Simulation summary

Within r2SCAN meta-GGA, BaMn3S4 in R-3m, no. 166 is found to have a density of 4.35 g/cm³, an energy above competing phases of 201 meV/atom and a cohesive energy of 4.21 eV/atom. SrSnO2 in P21/c, no. 14 was studied in r2SCAN meta-GGA, where its density equals 5.32 g/cm³, its energy above competing phases equals 36 meV/atom and its cohesive energy equals 4.96 eV/atom. Ni3P2 in Cmcm, no. 63 (no spin) was studied in r2SCAN+rVV10, where its density equals 6.43 g/cm³, its cohesive energy equals 4.78 eV/atom and its states at Fermi level equals 0.555 per eV per atom. zircon-type YVO4 was studied in r2SCAN meta-GGA, where its density equals 4.24 g/cm³, its energy above competing phases equals -200 meV/atom and its cohesive energy equals 6.65 eV/atom. When it is measured, the density is 4.22 g/cm³ (298 K). Within r2SCAN+rVV10, GaSnTaS5 in P-3 is found to have a density of 5.09 g/cm³, an energy above competing phases of 55 meV/atom, a cohesive energy of 4.60 eV/atom and a states at Fermi level of 0.19 per eV per atom. Ga2GeTe4 in Fd-3m, no. 227 was studied in r2SCAN+rVV10, where its density equals 5.86 g/cm³, its energy above competing phases equals 218 meV/atom, its cohesive energy equals 2.95 eV/atom and its states at Fermi level equals 0.38 per eV per atom. TiFeAl in I4mm, no. 107 was studied in r2SCAN meta-GGA, where its density equals 5.16 g/cm³, its energy above competing phases equals 79 meV/atom, its cohesive energy equals 4.60 eV/atom and its states at Fermi level equals 0.44 per eV per atom. Within r2SCAN+rVV10, SnSF2 in P3m1, no. 156 is found to have a density of 4.67 g/cm³, an energy above competing phases of 149 meV/atom and a cohesive energy of 3.83 eV/atom. SmCo4B4 in P42/n, no. 86 was studied in r2SCAN meta-GGA, where its density equals 7.77 g/cm³, its energy above competing phases equals -16 meV/atom and its states at Fermi level equals 0.40 per eV per atom. BiGaO3 in Pmc21, no. 26 was studied in r2SCAN meta-GGA, where its density equals 8.37 g/cm³ and its cohesive energy equals 4.40 eV/atom. AuBi2S in P4/mmm, no. 123 (no spin) was studied in r2SCAN+rVV10, where its density equals 10.84 g/cm³, its cohesive energy equals 3.08 eV/atom and its states at Fermi level equals 0.584 per eV per atom. FeNi4GeTe2 in R3m was studied in r2SCAN meta-GGA, where its density equals 7.36 g/cm³, its energy above competing phases equals 36 meV/atom, its cohesive energy equals 4.15 eV/atom and its states at Fermi level equals 0.50 per eV per atom. Co2Hf2NbN5 in P1, no. 1 was studied in r2SCAN meta-GGA, where its density equals 9.75 g/cm³, its energy above competing phases equals 71 meV/atom and its cohesive energy equals 6.35 eV/atom. B4 MgS was studied in r2SCAN+rVV10, where its density equals 2.08 g/cm³ and its cohesive energy equals 4.10 eV/atom. In experiments on MgS (Fm-3m), the density is 2.68 g/cm³ (pycnometry) and the cohesive energy is 739 kJ/mol (heats of formation). TiW2O7 in P-1 was studied in r2SCAN+U+rVV10, where its density equals 7.80 g/cm³. Eu3Hf3Sb4 in P-31m was studied in r2SCAN meta-GGA, where its density equals 8.29 g/cm³, its energy above competing phases equals 152 meV/atom, its cohesive energy equals 4.37 eV/atom and its states at Fermi level equals 0.73 per eV per atom. Within r2SCAN+U, Ti3Ru2Ir3Si2O20 in Cmmm is found to have a density of 7.23 g/cm³, an energy above competing phases of 60 meV/atom and a states at Fermi level of 0.14 per eV per atom. Within r2SCAN+U, Cd4Zn7CoMo12O48 in P1, no. 1 is found to have a density of 4.73 g/cm³ and an energy above competing phases of 30 meV/atom. ZnInSbTe in P3m1, no. 156 was studied in r2SCAN meta-GGA, where its density equals 5.54 g/cm³, its energy above competing phases equals 115 meV/atom, its cohesive energy equals 2.46 eV/atom and its states at Fermi level equals 0.04 per eV per atom. CrSnSeO4 in P1, no. 1 was studied in r2SCAN+U+rVV10, where its density equals 5.49 g/cm³ and its energy above competing phases equals 65 meV/atom. Ni6PtO8 in Fm-3m, no. 225 was studied in r2SCAN+U, where its density equals 7.51 g/cm³. Within DFT (PBEsol), SrAu5Al2As in R3m, no. 160 is found to have a density of 11.02 g/cm³ and a states at Fermi level of 0.28 per eV per atom. MnFe6In4SnO18 in P312, no. 149 was studied in r2SCAN+U, where its density equals 5.94 g/cm³ and its energy above competing phases equals 22 meV/atom. MgZnBeS3 in Pca21, no. 29 was studied in r2SCAN+rVV10, where its density equals 2.93 g/cm³, its energy above competing phases equals 41 meV/atom and its cohesive energy equals 4.03 eV/atom. Within r2SCAN+rVV10, AlHTe in P21/c, no. 14 is found to have a density of 4.18 g/cm³, an energy above competing phases of 5 meV/atom and a cohesive energy of 3.18 eV/atom. Within r2SCAN+rVV10, Mo4Te3 in P21/m, no. 11 is found to have a density of 7.28 g/cm³, an energy above competing phases of 65 meV/atom, a cohesive energy of 4.66 eV/atom and a states at Fermi level of 0.42 per eV per atom. Within r2SCAN meta-GGA, Mn8Si in R-3 is found to have a density of 6.09 g/cm³, an energy above competing phases of 72 meV/atom, a cohesive energy of 3.44 eV/atom and a states at Fermi level of 0.47 per eV per atom. Within r2SCAN meta-GGA, CuIr2O5 in Pmma, no. 51 is found to have a density of 10.03 g/cm³, an energy above competing phases of 48 meV/atom, a cohesive energy of 4.90 eV/atom and a states at Fermi level of 0.38 per eV per atom. Within r2SCAN meta-GGA, Sr2MnOS3 in P1, no. 1 is found to have a density of 3.54 g/cm³, an energy above competing phases of 54 meV/atom and a cohesive energy of 4.66 eV/atom. CsCl-type PdCu was studied in r2SCAN meta-GGA, where its density equals 10.67 g/cm³, its cohesive energy equals 4.12 eV/atom and its states at Fermi level equals 0.554 per eV per atom. Within r2SCAN+rVV10, Ta2S5 in C2/m is found to have a density of 5.75 g/cm³, an energy above competing phases of 22 meV/atom and a cohesive energy of 5.63 eV/atom. InGe in P-1, no. 2 was studied in r2SCAN meta-GGA, where its density equals 6.14 g/cm³, its cohesive energy equals 3.12 eV/atom and its states at Fermi level equals 0.24 per eV per atom.